Calculated properties

With PBE0-D3(BJ) on r2SCAN+rVV10 geometries, we obtain for the reaction Si-O + H2 → Si-H + H-O of one molecule with one Si-O bond in Si27C18O45H54 model of organosilicate glass (SiCOH) with a methyl-to-silicon ratio of 2:3 (for one reaction site picked to give a low-energy product, where O joining 2 Si at 140° is displaced from Si bonded to 3 O and 1 C, breaking a 1.63 Å bond) (remark: the same calculation in r2SCAN+rVV10 missed its lab check on reaction energies; the glass is a bond-switching model) a reaction energy ΔE referenced to the isolated molecule and the bare glass, negative if favorable of 0.76 eV. With optB88-vdW//rev-vdW-DF2, we obtain for the reaction Ta(CH3NCH2)* → Ta* + CH3NCH2* on Si-terminated TaSi2(10-12) (remark: this method puts whole depositions too far uphill) a ΔrE for separately adsorbed species of 0.75 eV. Calculations on the reaction O-Ta(NMe2)4* + H → O-Ta(NMe2)3* + HNMe2 (ligand's removal by a hydrogen atom; following O-H* + Ta(NMe2)5 → O-Ta(NMe2)4* + HNMe2; the grafted Ta is bonded to one O of the surface) on SiO2(101) surface (α-cristobalite) bearing 4.9 OH/nm² as single silanols (1.63 nm² supercell) with rev-vdW-DF2//r2SCAN+rVV10 (remark: not checked against measurements) yield an E(separated products, best site found) − E(separated reactants) of -1.01 eV. With rev-vdW-DF2, we obtain for CH3CH(CH3)CH3(a) → CH3C(CH3)CH3(a) + H(a) on the Al-terminated (100) face of RuAl (remark: not checked against measurements) a ΔrE for separately adsorbed species of 0.14 eV. Calculations on the reaction O-H* + MoCl5 → O-MoCl4* + HCl on 4H-SiC(0001), with one OH on each top Si atom (0.98 nm² cell) with HSE06-D3(BJ)//r2SCAN+rVV10 (remark: not checked against measurements; on the hexagonally stacked one of this polytype's two terraces) yield an energy of the adsorbed products relative to the separated reactants of -0.74 eV, a ΔE, separated reactants → separated products of -0.41 eV and an energy of desorption of the volatile product of 0.33 eV. Calculations on the reaction Si-N + H2O → Si-OH + H-N of one molecule with one Si-N bond in SiN:H (Si-rich, amorphous, H content 13 at.%, model Si52N56H16) (minimum from a search over such bonds) with rev-vdW-DF2 on r2SCAN+rVV10 geometries (remark: the same calculation in r2SCAN+rVV10 missed its lab check on reaction energies; the glass is a bond-switching model; includes a lasting rearrangement of the glass) yield a reaction energy ΔE referenced to the isolated molecule and the bare glass, negative if favorable of -1.08 eV. With r2SCAN+rVV10//rev-vdW-DF2, we obtain for HCO(ads) → CH(ads) + O(ads) on CoSi2(110) with mixed Co/Si termination (remark: not checked against measurements) a ΔrE for separately adsorbed species of -1.79 eV. With r2SCAN+rVV10//rev-vdW-DF2, we obtain for AlFI2* -> AlFI* + I* on γ-TiAl(110) with Al termination (remark: this method puts whole depositions too far uphill; the slab's lower magnetic state isn't used) a ΔrE for separately adsorbed species of 0.20 eV. With r2SCAN+rVV10//rev-vdW-DF2, we obtain for bond cleavage in adsorbed SiCl3N(C(CH3)(NCH(CH3)2))(CH(CH3)2) yielding the adsorbates SiCl2N(C(CH3)(NCH(CH3)2))(CH(CH3)2) and Cl on CoSi(100) with mixed Co/Si termination (remark: not checked against measurements; a lower, chelated state may have been missed; the slab's lower magnetic state isn't used) a ΔrE for separately adsorbed species of -1.83 eV. With RPBE//r2SCAN+rVV10, we obtain for the etch step (*Ge)3GeF + F2(g) → (*Ge)2GeF2 + *GeF (F2 breaking the Ge-Ge back bond) on H/Ge(111) at a coverage of one H on every top-layer Ge atom (cell area 1.25 nm²) (remark: not checked against measurements) a product energy relative to the separated reactants of -4.69 eV. With optB88-vdW//rev-vdW-DF2, we obtain for Ir(CH2CHCH2)(CO)3* → Ir(CH2CHCH2)(CO)2* + CO* on Si-terminated IrSi(011) (lattice parameters b < a < c) (remark: this method puts whole depositions too far uphill) a ΔrE for separately adsorbed species of -0.65 eV. With optB88-vdW//r2SCAN+rVV10, we obtain for the reaction OH* + EtOH → OEt* + H2O (EtOH = ethanol) on amorphous WO3 slab with a surface OH density of 4.1 per nm², modeling the native oxide on tungsten (surface cell area 1.46 nm²) (remark: not checked against measurements; one patch of a glass that a learned potential made) a ΔE, separated reactants → separated products of -0.24 eV. With optB88-vdW//rev-vdW-DF2, we obtain for the surface reaction cyclo[CH2CHCHCHCHCH](ads) → C6H6(ads) + H(ads) on Ir(111) (remark: not checked against measurements) a ΔrE for separately adsorbed species of -0.41 eV. Calculations on the reaction Si-N + HF → Si-F + H-N of one molecule with one Si-N bond in non-crystalline Hf2Si2O5N2 (at one 1.68 Å bond picked as typical, with the attacked Si bonded to 3 O and 1 N, and the leaving N to 2 Si and 1 Hf at angles of 117° and 121° to the bond) with r2SCAN on r2SCAN+rVV10 geometries (remark: the same calculation in r2SCAN+rVV10 missed its lab check on reaction energies; a learned potential made the glass; other bonds change too; the search is unsure in glasses with a metal; the molecule splits at another bond first) yield a reaction energy ΔE referenced to the isolated molecule and the bare glass, negative if favorable of -0.49 eV. Calculations on the etch step *AlF3 + *O + HF(g) + H2O(g) → *AlF3-F + *O-H + H2O(g) (HF splitting its H-F bond over AlF3 and O, with H2O as the proton's relay) on fluorinated α-Al2O3(0001), with 15.3 bridging F per nm² (cell area 1.37 nm²) with rev-vdW-DF2//r2SCAN+rVV10 (remark: not checked against measurements; a surface atom is also pulled from its site) yield an E(separated products) − E(separated reactants) of 0.26 eV, a reaction energy from separated reactants to adsorbed products of -0.59 eV and an E_des of the gaseous product of 0.85 eV. With r2SCAN+rVV10, we obtain for the reaction N-H* + SiH3Cl → N-SiH3* + HCl on a-Si3N4 slab terminated by NH2 (4.3 nm⁻²) and NH (4.3 nm⁻²) (surface cell area 1.16 nm²) (remark: not checked against measurements; its edge-sharing tetrahedra may be unusually reactive; one patch of a glass that a learned potential made; the slab has a lower form) a ΔE, separated reactants → separated products of 0.21 eV. With r2SCAN+rVV10, we obtain for the reaction O-H* + Ti(NMe2)4 → O-Ti(NMe2)3* + HNMe2 (first ligand exchange) on hydroxylated anatase TiO2(001) with 4.7 terminal OH/nm² (1.28 nm² supercell) (remark: not checked against measurements) an energy of reaction between isolated reactants and isolated products of -1.34 eV, an E(separated products, best site found) − E(separated reactants) of -1.63 eV, a reaction energy from separated reactants to adsorbed products, before desorption of -2.03 eV and an energy required to desorb the gaseous product of 0.69 eV. With r2SCAN+rVV10//rev-vdW-DF2, we obtain for AlH(CH3)2(ads) → Al(CH3)2(ads) + H(ads) on Al3Sc(111) with mixed Al/Sc termination (remark: this method puts whole depositions too far uphill) a ΔrE for separately adsorbed species of -0.33 eV. With RPBE//rev-vdW-DF2, we obtain for the decomposition of adsorbed SiH3OC(CH3)(CHC(CH3)(O)) to adsorbed SiH2OC(CH3)(CHC(CH3)(O)) and an adsorbed hydrogen atom on the silicon-terminated (011) surface of PtSi (indexed with b < a < c) (remark: not checked against measurements; a lower, chelated state may have been missed) a ΔrE for separately adsorbed species of -0.75 eV. With HSE06-D3(BJ)//r2SCAN+rVV10, we obtain for the etch step F(g) → F (on its neighbour Si), with the surface's Si-Si parted (the first reaction of F• near the Ge-Si back bond of (*Si)2GeF2; once the site has reacted with 1 F2; Ge in place of the reacting Si atom) on Si(100)-(2×1):F with one F on each dimer atom (1.18 nm² supercell) (remark: not checked against measurements) a reaction energy relative to the separated reactants of -2.95 eV. With rev-vdW-DF2, we obtain for the reaction Ru(C6H6)(chd)* + O* → Ru(chd)* + cyclo[CH(O)CHCHCHCHCH]* on Ru(10-15) (chd: 1,3-cyclohexadiene) (remark: this method puts whole depositions too far uphill) a ΔrE for separately adsorbed species of -0.60 eV. With rev-vdW-DF2//r2SCAN+rVV10, we obtain for the reaction P (adatom) + As (top layer) → P (top layer) + As (adatom) (an adatom's exchange into the top layer) on clean Si(001)-2×1 terminated by a monolayer of As (2.36 nm² supercell) (remark: not checked against measurements) a reaction energy ΔE of 0.65 eV and a reaction energy for forming the product at the most favourable site found of -0.25 eV. With r2SCAN+rVV10//rev-vdW-DF2, we obtain for Mo(CO)4(ads) → Mo(CO)3(ads) + CO(ads) on Mo(110) (remark: this method puts whole depositions too far uphill) a ΔrE for separately adsorbed species of -0.34 eV. Calculations on SiBr2Cl(a) → SiBr2(a) + Cl(a) on the Si-terminated (110) face of Mo3Si with rev-vdW-DF2 (remark: not checked against measurements) yield a ΔrE for separately adsorbed species of 0.18 eV.